We ran r²SCAN+rVV10 on Ba6P2ON (space group C2/m, monoclinic) and found that its dNN(Ba–N) is 2.68 Å, its dNN(Ba–O) is 2.70 Å and its dNN(Ba–P) is 3.18 Å. When Pd6AgAu2 (space group C2/m, monoclinic) is calculated with r2SCAN, the palladium 4d occupation number per atom is 9.4, the DOS-weighted average of E − EF over occupied Pd 4d states is -2.15 eV, the silver 4d occupation number per atom is 9.8, the DOS-weighted average of E − EF over occupied Ag 4d states is -4.17 eV, the gold 5d occupation number per atom is 9.7 and the DOS-weighted average of E − EF over occupied Au 5d states is -3.92 eV. We ran r2SCAN on SrCa3U2N6 (space group C2/m, monoclinic) and found that its dNN(U–N) is 2.10 Å, its dNN(Ca–N) is 2.38 Å and its dNN(Sr–N) is 2.58 Å. We ran r2SCAN on CaRhP (space group I4_1md, tetragonal) and found that its bandwidth of hyperbolic dispersion is 0.00 eV and its average interband dielectric loss factor ε″ over the 800–2500 nm band is 28. We ran r²SCAN+rVV10 on GeTeSe (space group Immm, orthorhombic) and found that its elastic stiffness C11 is 89.9 GPa, its elastic stiffness C12 is 5.5 GPa, its elastic stiffness C13 is 18.7 GPa, its elastic stiffness C22 is 39.7 GPa, its elastic stiffness C23 is 15.6 GPa and its elastic stiffness C33 is 50.3 GPa. When Sr3Hf2VO9 (space group C2/m, monoclinic) is calculated with r²SCAN+U, the dNN(V–O) is 1.85 Å, the dNN(Hf–O) is 2.04 Å and the dNN(Sr–O) is 2.68 Å. We ran r2SCAN on Ba3Pt2Zn2 (space group Immm, orthorhombic) (remark: metallic, and in good metals electrons carry most of the heat) and found that its Pugh's ductility index (B/G) is 2.64, its longitudinal sound velocity is 2.77 km/s, its shear-wave speed cs is 1.39 km/s, its Debye-averaged speed of sound is 1.56 km/s, its Debye temperature θD is 151 K and its κph,min is 0.33 W/m·K. When Au4InSn12 (space group Im-3) is calculated with r2SCAN, the ε1 at 633 nm is -15 and the imaginary permittivity ε″ at 633 nm is 34.